First-principles data

MACE-MPA-0 (machine-learned potential) gives Pt₁₀NiPd (Cm, No. 8) an energy of formation of 0.03 eV/atom.

r2SCAN predicts that a neutral Zn-on-Hg antisite (next to 2 S and 2 Te) in Hg2Zn2STe3 (Cm) (32-atom cell) has a theoretical widest gap near the Fermi level of 0.300 eV and a theoretical gap between filled and empty levels of 0.300 eV.

PBEsol predicts that a (11-20) slab of RbMgCrF₆ (P312, No. 149) (slab thickness = 7.8 Å) has a net moment of 0.33 μB/atom.

PET-OMAD-S (machine-learned potential) predicts that Ta₂NbSi₂ (P4/mbm, No. 127) has a lowest optical phonon at the zone centre (negative if imaginary) of 82.87 cm⁻¹.

MS-PBEl predicts that a V_Sn⁰ center (11-fold site) in Ca₂Pd₃Sn₂ (R3m, No. 160) (supercell size: 28 atoms, reference: pure elements) (remark: doubtful: it includes the strain energy of another functional's geometry) has a defect formation energy of 1.39 eV.

PBEsol predicts that Au2GeSb (Pmmn) has a lowest optical phonon at the zone centre (negative if imaginary) of 24.55 cm⁻¹.

HSE06 gives Cu2CoSiO5 (C2/m) (remark: doubtful) a net moment of 0.33 μB/atom.

r2SCAN+SOC gives Sc₄Rh₈Zn₂InGe (C2/m, No. 12) (remark: doubtful: it includes the strain energy of another functional's geometry) an energy of formation of -0.90 eV/atom.

PBE0 gives Mn substituting for Sc in 2H-ScCuO2 (P63/mmc) (1 in 8) (remark: doubtful) a theoretical widest gap near the Fermi level of 2.089 eV and a theoretical gap between filled and empty levels of 2.089 eV. Measurements on undoped ScCuO2 (phase not stated) find an optical gap of 3.3 eV.

optB86b-vdW gives a (11-20) slab of FrLuSe₂ (R-3m, No. 166) (slab thickness = 10.3 Å) an ionization energy of 4.01 eV.

r2SCAN predicts that a (010) slab of Ba₂Au₆AgZn (C2/m, No. 12) (slab thickness = 10.3 Å) has a surface energy of 0.66 J/m2.

HSE06 gives a (10-10) slab of Ba₂Cu₆P₃ (P-62m, No. 189) (slab thickness = 6.7 Å) (remark: doubtful: it includes the strain energy of another functional's geometry) a surface energy of 0.58 J/m2.

PBEsol gives Ti₃TlC (Pm-3m, No. 221) a volume of 14.9 Å³/atom.

SOGGA gives a Mo_Sn center in IrSn (P-3m1, No. 164) (site fraction 1/18) a density of states within about 0.4 eV of the Fermi level of 0.440 states/eV per atom.

BEEF-vdW predicts that Sn₂Si₄CGe₅ (R3, No. 146) has a density of states within about 0.4 eV of the Fermi level of 0.127 states/eV per atom.

rMS-RPBEl gives a Cu_Ru center in Mo₃Ru (Pm-3n, No. 223) (site fraction 1/8) (remark: doubtful: it includes the strain energy of another functional's geometry) a substitution energy of 0.47 eV.

HSE06 predicts that Sr₂Ca₂Zn₃ (R-3m, No. 166) (remark: doubtful: it includes the strain energy of another functional's geometry) has an energy of formation of -0.10 eV/atom.

r2SCAN+SOC predicts that a Li_Pd center (site 1 of 5) in Pd₇Ag₅ (Pmm2, No. 25) (site fraction 1/21) (remark: doubtful: it includes the strain energy of another functional's geometry) has a substitution energy of -0.76 eV.

r2SCAN predicts that a (10-10) slab of Zr₃Ni₄Si₂ (P-62m, No. 189) (slab thickness = 10.9 Å) has a surface energy of 2.27 J/m2.

vdW-DF3-opt2 gives the (311) surface of L12 AuCu3 (Pm-3m) (4.5 Å film) (remark: doubtful: it includes the strain energy of another functional's geometry) a surface energy of 1.63 J/m2.

PBEsol gives Rb₂SrZn₂Se₂S₂ (Cm, No. 8) a volume of 27.2 Å³/atom.

HSE06 predicts that Te substituting for P in Y2Rh5P2 (P4/mmm) (1 in 8) has a substitution energy of 2.07 eV.

HSE06 predicts that La₂Ni₄AgP₃ (P-4m2, No. 115) has a density of states within about 0.4 eV of the Fermi level of 0.346 states/eV per atom.

MN15-L gives V₂PdAuS₄ (P-3m1, No. 164) a density of states within about 0.4 eV of the Fermi level of 0.335 states/eV per atom.

HSE06 predicts that Hf₂Pt (Fd-3m, No. 227) has a theoretical widest gap near the Fermi level of 0.394 eV and a theoretical gap between filled and empty levels of 0.394 eV.

vdW-DF3-opt1 gives a (11-20) slab of MgScCu₂Ga₂ (P-3m1, No. 164) (slab thickness = 6.4 Å) (remark: doubtful: it includes the strain energy of another functional's geometry) a surface energy of 1.58 J/m2.

r2SCAN predicts that a V_Co⁰ center (site 1 of 3) in Ti₂MoCo₉ (R3m, No. 160) (supercell size: 36 atoms, reference: pure elements) has a defect formation energy of 1.79 eV.

HSE06 gives a (11-20) slab of CdTiTeO₆ (P312, No. 149) (slab thickness = 5.2 Å) a surface energy of 1.04 J/m2.

HSE06 predicts that Fe₅Ni₄Ir₂Ga (P1, No. 1) has a theoretical band gap of 0.00 eV.

HSE06 gives a Ga_Ge center (site 1 of 3) in MgLa₂Ir₃Ge₄ (C222, No. 21) (site fraction 1/12) a substitution energy of 0.19 eV.

SevenNet-0 (machine-learned potential) gives TiNi₈ (I4/mmm, No. 139) an energy of formation of -0.23 eV/atom.

HSE06 gives a (11-20) slab of CoCu₂Al (R3m, No. 160) (slab thickness = 3.9 Å) a density of states within about 0.2 eV of the Fermi level of 0.234 states/eV per atom, a spin polarisation near the Fermi level of 26.36 % and a largest spin moment on one atom of 1.965 μB.